With r2SCAN+rVV10, we obtain for InSb3Se6 (space group P21/m, no. 11) a bulk modulus of 27 GPa.
Calculations on CuNa4O3 (space group Cc, no. 9) with r2SCAN+U yield a bulk modulus of 52 GPa.
With r²SCAN, we obtain for Li2BiTe3 (space group P-1) a bulk modulus of 20 GPa.
Calculations on Heusler GeMnPd2 with r²SCAN yield a bulk modulus of 148 GPa.